Simulation summary

Task: estimate the LC-ωPBE-D3(BJ)/SMD//B3LYP-D4 with no outer waters result for the aqueous conversion of [La(C10H12N2O8)(H2O)3]⁻ (roughly capped square antiprismatic, singlet, ligand bound by 2 amine N and 4 carboxyl O) to [La(C10H12N2O8)(H2O)]⁻ (pentagonal bipyramidal, singlet, ligand bound by 2 amine N and 4 carboxyl O) (balanced by liquid water; ligand, in any protonation state: ethylenediaminetetraacetate) (remark: not checked against measurements).
Answer: standard Gibbs energy change at 25 °C -22.3 kJ/mol

Task: estimate the ωB97M-V/SMD//B3LYP-D4 with 12 explicit outer waters and a learned potential's vibrations result for the aqueous conversion of [Cu(NO3)3(H2O)3]⁻ (octahedral, doublet, ligand bound by 3 O) to [Cu(NO3)3(H2O)2]⁻ (square pyramidal, doublet, ligand bound by 3 O) (balanced by liquid water; ligand, in any protonation state: nitrate) (remark: not checked against measurements; unsure by about 10 kJ/mol).
Answer: standard Gibbs energy change at 25 °C 20.0 kJ/mol

Task: estimate the ωB97M-V/SMD//B3LYP-D4 with 12 explicit outer waters and a learned potential's vibrations result for the aqueous conversion of [Hg(C3H2O4)(OH)(H2O)2]⁻ (seesaw, singlet, ligand bound by 1 carboxyl O) to [Hg(C3H2O4)(OH)(H2O)]⁻ (T-shaped, singlet, ligand bound by 1 carboxyl O) (balanced by liquid water; ligand, in any protonation state: malonate) (remark: not checked against measurements; unsure by about 10 kJ/mol; a structure keeps a stray imaginary mode).
Answer: standard Gibbs energy change at 25 °C 1.0 kJ/mol

Task: estimate the PBE0-D3(BJ)/SMD//B3LYP-D4 with no outer waters result for the aqueous conversion of [TiO(C9H7NO)(H2O)4]²⁺ (distorted octahedral, singlet, ligand bound by 1 phenolic O, protonated at ring N) to [TiO(C9H7NO)(H2O)3]²⁺ (trigonal bipyramidal, singlet, ligand bound by 1 phenolic O, protonated at ring N) (balanced by liquid water; ligand, in any protonation state: 8-hydroxyquinolinate) (remark: not checked against measurements).
Answer: standard Gibbs energy change at 25 °C 2.0 kJ/mol

Q: What does r²SCAN-D4/SMD//B3LYP-D4 with no outer waters give for the aqueous conversion of [In(C5H7O2)2(H2O)2]⁺ (octahedral, singlet, ligand bound by 4 carbonyl O) to [In(C5H7O2)2(H2O)3]⁺ (capped trigonal prismatic, singlet, ligand bound by 4 carbonyl O) (balanced by liquid water; ligand, in any protonation state: acetylacetonate) (remark: not checked against measurements)?
A: The standard Gibbs energy change at 25 °C is 16.3 kJ/mol.

Task: estimate the ωB97M-V/SMD//B3LYP-D4 with 12 explicit outer waters and a learned potential's vibrations result for the aqueous conversion of [Mg(C2O4)(OH)(H2O)3]⁻ (octahedral, singlet, ligand bound by 2 carboxyl O) to [Mg(C2O4)(OH)(H2O)2]⁻ (trigonal bipyramidal, singlet, ligand bound by 2 carboxyl O) (balanced by liquid water; ligand, in any protonation state: oxalate) (remark: not checked against measurements; unsure by about 10 kJ/mol).
Answer: standard Gibbs energy change at 25 °C 30.0 kJ/mol

Task: estimate the ωB97M-V/SMD//B3LYP-D4 with no outer waters result for the aqueous conversion of [Cu(C6H15NO3)(H2O)]²⁺ (trigonal bipyramidal, doublet, ligand bound by 3 alcohol OH and 1 amine N, protonated at coordinated alcohol O ×3) to [Cu(C6H15NO3)(H2O)3]²⁺ (octahedral, doublet, ligand bound by 2 alcohol OH and 1 amine N, protonated at alcohol O and coordinated alcohol O ×2) (balanced by liquid water; ligand, in any protonation state: triethanolamine) (remark: not checked against measurements; a structure keeps a stray imaginary mode).
Answer: standard Gibbs energy change at 25 °C 18.8 kJ/mol

Task: estimate the r²SCAN-D4/SMD//B3LYP-D4 with no outer waters result for the aqueous conversion of [Bi(C2H8N2)(OH)(H2O)4]²⁺ (distorted pentagonal bipyramidal, singlet, ligand bound by 2 amine N) to [Bi(C2H8N2)(OH)(H2O)3]²⁺ (octahedral, singlet, ligand bound by 2 amine N) (balanced by liquid water; ligand, in any protonation state: ethylenediamine) (remark: not checked against measurements).
Answer: standard Gibbs energy change at 25 °C -5.6 kJ/mol

Q: What does ωB97M-V/SMD//B3LYP-D4 with no outer waters give for the aqueous conversion of [TiO(C2H4NO2)2(OH)]⁻ (distorted octahedral, singlet, ligand bound by 2 amine N and 2 carboxyl O) to [Ti(C2H4NO2)2(OH)3]⁻ (octahedral, singlet, ligand bound by 2 amine N and 1 carboxyl O) (balanced by liquid water; ligand, in any protonation state: glycinate) (remark: not checked against measurements)?
A: The standard Gibbs energy change at 25 °C is 25.0 kJ/mol.

Task: estimate the LC-ωPBE-D3(BJ)/SMD//B3LYP-D4 with no outer waters result for the aqueous conversion of [MoO2(C2HO4)(C2H2O4)(C2O4)]⁻ (distorted octahedral, singlet, ligand bound by 4 carboxyl O, protonated at carboxyl O ×3) to [MoO2(C2HO4)3(H2O)]⁻ (octahedral, singlet, ligand bound by 3 carboxyl O, protonated at carboxyl O ×3) (balanced by liquid water; ligand, in any protonation state: oxalate) (remark: not checked against measurements).
Answer: standard Gibbs energy change at 25 °C 16.6 kJ/mol

Q: What does LC-ωPBE-D3(BJ)/SMD//B3LYP-D4 with no outer waters give for the aqueous conversion of [Ti(C3H2O4)2(OH)(H2O)]⁻ (octahedral, singlet, ligand bound by 4 carboxyl O) to [Ti(C3H2O4)2(OH)]⁻ (square pyramidal, singlet, ligand bound by 4 carboxyl O) (balanced by liquid water; ligand, in any protonation state: malonate) (remark: not checked against measurements)?
A: The standard Gibbs energy change at 25 °C is 9.5 kJ/mol.

Q: What does LC-ωPBE-D3(BJ)/SMD//B3LYP-D4 with no outer waters give for the aqueous conversion of [CrO3(H3PO4)] (tetrahedral, singlet, ligand bound by 1 phosphoryl O, protonated at phosphoryl O ×3) to [CrO2(H2PO4)(OH)] (tetrahedral, singlet, ligand bound by 1 phosphoryl O, protonated at phosphoryl O ×2) (balanced by liquid water; ligand, in any protonation state: phosphate) (remark: not checked against measurements)?
A: The standard Gibbs energy change at 25 °C is 8.3 kJ/mol.

Q: What does LC-ωPBE-D3(BJ)/SMD//B3LYP-D4 with no outer waters give for the aqueous conversion of [La(C3H2O4)(OH)(H2O)6] (distorted dodecahedral, singlet, ligand bound by 1 carboxyl O) to [La(C3H2O4)(OH)(H2O)5] (dodecahedral, singlet, ligand bound by 2 carboxyl O) (balanced by liquid water; ligand, in any protonation state: malonate) (remark: not checked against measurements)?
A: The standard Gibbs energy change at 25 °C is -3.1 kJ/mol.

Q: What does LC-ωPBE-D3(BJ)/SMD//B3LYP-D4 with no outer waters give for the aqueous conversion of [Ga(C5H7NO4)(H2O)3]⁺ (octahedral, singlet, ligand bound by 1 amine N and 2 carboxyl O) to [Ga(C5H8NO4)(OH)(H2O)2]⁺ (octahedral, singlet, ligand bound by 1 amine N and 2 carboxyl O, protonated at carboxyl O) (balanced by liquid water; ligand, in any protonation state: L-glutamate) (remark: not checked against measurements)?
A: The standard Gibbs energy change at 25 °C is 6.9 kJ/mol.

Task: estimate the ωB97M-V/SMD//B3LYP-D4 with no outer waters result for the aqueous conversion of [Pt(C2H6NO)(H2O)2]⁺ (square planar, singlet, ligand bound by 1 alcohol O and 1 amine N) to [Pt(C2H7NO)(OH)(H2O)]⁺ (square planar, singlet, ligand bound by 1 alcohol OH and 1 amine N, protonated at coordinated alcohol O) (balanced by liquid water; ligand, in any protonation state: ethanolamine) (remark: not checked against measurements).
Answer: standard Gibbs energy change at 25 °C 2.9 kJ/mol

Q: What does r²SCAN-D4/SMD//B3LYP-D4 with no outer waters give for the aqueous conversion of [Mn(C2H3O2)(OH)(H2O)4] (distorted octahedral, sextet, ligand bound by 1 carboxyl O) to [Mn(C2H3O2)(OH)(H2O)3] (trigonal bipyramidal, sextet, ligand bound by 1 carboxyl O) (balanced by liquid water; ligand, in any protonation state: acetate) (remark: not checked against measurements)?
A: The standard Gibbs energy change at 25 °C is -7.7 kJ/mol.

Task: estimate the ωB97M-V/SMD//B3LYP-D4 with 12 explicit outer waters and a learned potential's vibrations result for the aqueous conversion of [Sn(H2PO4)2(H2O)] (trigonal pyramidal, singlet, ligand bound by 2 phosphoryl O, protonated at phosphoryl O ×4) to [Sn(H2PO4)2(H2O)2] (seesaw, singlet, ligand bound by 2 phosphoryl O, protonated at phosphoryl O ×4) (balanced by liquid water; ligand, in any protonation state: phosphate) (remark: not checked against measurements; unsure by about 10 kJ/mol).
Answer: standard Gibbs energy change at 25 °C 7.0 kJ/mol

Q: What does ωB97M-V/SMD//B3LYP-D4 with no outer waters give for the aqueous conversion of [Te(H3SiO4)(OH)3] (seesaw, singlet, ligand bound by 1 O, protonated at O ×3) to [TeO(H3SiO4)(OH)] (trigonal pyramidal, singlet, ligand bound by 1 O, protonated at O ×3) (balanced by liquid water; ligand, in any protonation state: silicate) (remark: not checked against measurements)?
A: The standard Gibbs energy change at 25 °C is 4.2 kJ/mol.

Q: What does LC-ωPBE-D3(BJ)/SMD//B3LYP-D4 with no outer waters give for the aqueous conversion of [GeF(H2O)2]⁺ (trigonal pyramidal, singlet) to [GeF(H2O)4]⁺ (square pyramidal, singlet) (any H2O consumed or released counted as liquid water) (remark: not checked against measurements)?
A: The standard Gibbs energy change at 25 °C is 28.7 kJ/mol.